Simulation summary

formula  system  theory  remark  average ECN of Sn  average Sn bond length [Å]  mean Bader charge q_B of tin [e]  average change in bond vectors far from the dopants [Å]
a free-standing (101) film of 6 cation layers cut from tetragonal (P42/nmc) ZrO2  indexed on a 3.6 × 3.6 × 5.2 Å cell, bare, doped with 1 Sn for Zr per 45 Å² cell, dopants in the second cation layer  r2SCAN+rVV10  not checked against measurements  5.4  2.057  2.56  0.01